First-principles data

crystal & symmetry & system & method & remark & magnetization M [μB per atom] \\
\hline
VSnS4 (vanadium tin sulfide) & - & free-standing 2D crystal & PBE & - & 0.1 \\
maricite NaMnPO4 & Pnma & -0.5% (100) biaxial strain & PBEsol & not the ground state & 0.7 \\
cubic CsMnF3 & Pm-3m & - & PBE+U & - & 0.0 \\
SrMnO3 (strontium manganese oxide) & P6_3/mmc & ferromagnetic & PBE & - & 0.6 \\